Compound  Space group  System  Theory  Remark  Result  measured
LiFeP2O7  No. 4  (001) biaxial strain, ε = -3%  PBEsol  -  largest O–ligand distance in the first coordination shell 1.620 Å; out-of-plane strain ε_⊥ for the (001) orientation 1.629 %  -
TiPt3Si4  No. 6  (001) biaxial strain, ε = +3%  PBE  -  largest Pt–ligand distance in the first coordination shell 3.028 Å; out-of-plane strain ε_⊥ for the (001) orientation -3.067 %  -
NbMoN2  R-3m  -  AM05  -  average DOS within approximately ±0.2 eV of the Fermi level 0.667 states/eV per atom; Fermi-surface average of v_F 5.463 10⁵ m/s  -
CuZnO2  No. 156  -  revPBE  -  compression modulus 124 GPa  -
YScO3  No. 194  (0001) biaxial strain, ε = +3%  PET-OMat-S+D3(BJ) (machine-learned potential)  -  volume per atom 14 Å³ per atom  -
ZrCo6Ge6  P6/mmm  -  PBE  -  a-axis lattice constant 5.067 Å; lattice parameter c 7.769 Å; ρ 8.465 g/cm³; mean distance to the closest neighbouring atom 2.455 Å; shortest Co–neighbor distance in the first coordination shell 2.430 Å; largest Co–ligand distance in the first coordination shell 2.629 Å  a = 5.061, c = 7.808 Å (single crystal, X-ray diffraction), density 8.45 g/cm³
TiTaNbC3  No. 107  -  PBEsol  -  (ρλ)_c 8.527 10⁻¹⁶ Ω m²  -
ZnAl7  No. 123  -  PET-OMAD-S (machine-learned potential)  without LO-TO splitting  highest Γ-point phonon frequency 303 cm⁻¹  -
SnGeSi6  R3m  at 3 GPa  r²SCAN  -  wavenumber of the lowest-lying optical phonon at the Brillouin zone centre (negative if imaginary) 89.57 cm⁻¹  -
Pb2TiTaO6  P4/mmm  -0.8% uniaxial strain along [110]  LDA  doubtful  net spin moment 0.0 Bohr magnetons per atom  -
TaSbO5  No. 6  -  LDA  -  mean distance between the antimony site and the 6 closest atoms 1.969 Å  -
Al3AsSb2  No. 44  -  revPBE  -  heat of formation -0.3 eV per atom  -